Computed values

According to LDA, ZrTaN2 [P-6] (remark: doubtful: it includes the strain energy of another functional's geometry) has an enthalpy of formation of -1.93 eV per atom. At the PBEsol level, C14 Fe2W (remark: doubtful) shows an enthalpy of formation of -0.09 eV per atom. At the PBE+D3(BJ) level, HgSiF6 [P4/mmm, no. 123] shows an enthalpy of formation of -2.04 eV per atom. At the PBEsol level, CdSbSnCl [Pmmn, no. 59] shows an enthalpy of formation of -0.29 eV per atom.